Computed values

gaseous TaF5 in the saturated vapor over solid Ta4F20, 1 formula unit per primitive cell of the C2/m molecular crystal
functional: r²SCAN+rVV10//rev-vdW-DF2
remark: the same calculation in rev-vdW-DF2 missed its lab check on differences between like compounds; melting and decomposition are ignored; a very soft mode may overstate the entropy and pressure
mole fraction (at the temperature where the vapor pressure is 1 Torr): 0.45